Calculated properties

At the DFT-LDA level, substitutional titanium on the indium site (Ti_In) (3-fold site) in rhombohedral In₃Se₄ [#166] (1 in every 12 substituted) (remark: doubtful: it includes the strain energy of another functional's geometry) shows a substitution energy of -1.08 eV.
According to DFT (r2SCAN), substitutional gold on the germanium site (Au_Ge) in Cu2Sb-type manganese aluminum germanide (1 in every 8 substituted) (remark: doubtful) has a substitution energy of 0.07 eV.